r2SCAN+rVV10 run on AuK2Se6U2 in C2/m finished: electron density-of-states effective mass = 5.5 m₀, CB effective density of states at room temperature = 3.2e+20 cm⁻³, separation between the lowest conduction band and the next one of the same spin = 0.19 eV, hole mass = 3.6 m₀, mh* (DOS) = 5.8 m₀, NV (300 K) = 3.5e+20 cm⁻³
r2SCAN+rVV10 run on Bi2SbSc3 in Immm finished: Im ε_inter at ħω = 0.5 eV = 6.6, Im ε_inter at ħω = 0.75 eV = 5.9, Im ε_inter at ħω = 1 eV = 14, Im ε_inter at ħω = 1.25 eV = 17, Im ε_inter at ħω = 1.5 eV = 18, Im ε_inter at ħω = 2 eV = 17
r2SCAN meta-GGA run on Fr3H5Pd in P4/mbm finished: Pugh's ductility index (B/G) = 2.93, longitudinal speed of sound = 1.82 km/s, shear-wave speed cs = 0.88 km/s, mean sound velocity vm = 0.99 km/s, Debye temperature (ΘD) = 101 K, κ_min = 0.23 W m⁻¹ K⁻¹
r2SCAN meta-GGA run on AlTiZn6 in Cmmm finished: average partial charge on titanium by Bader partitioning = 1.20 e, average partial charge on zinc by Bader partitioning = -0.37 e, average partial charge on aluminum by Bader partitioning = 1.03 e